Simulation summary

Calculations on Sr₄PBiO (space group I4mm) with PBEsol yield an elastic constant C33 of 77.96 GPa, an elastic constant C44 of 25.32 GPa, a Poisson's ratio (Voigt–Reuss–Hill average) of 0.235, a v_L (polycrystal) of 4.038 km/s, a polycrystalline transverse sound velocity of 2.376 km/s and a Debye temperature from elastic constants of 256.6 K.